Simulation summary

formula  case  functional  remark  Al 2p3/2 binding energy shift relative to the substrate peak [eV]
clean α-Al2O3(0001)  surface Al atom (bonded to 3 O, and to F of the adsorbate; 0.5 Å above the adsorbate-free surface's top heavy atom; one of 2 alike) beside reacted WF6 (split into F4W (on Al and O) and 2 × F (on Al)), coverage 0.73 per nm²  HSE06 ΔSCF on r2SCAN+rVV10 geometries  its lab check passed, but had no case like this; other products may be lower  -0.12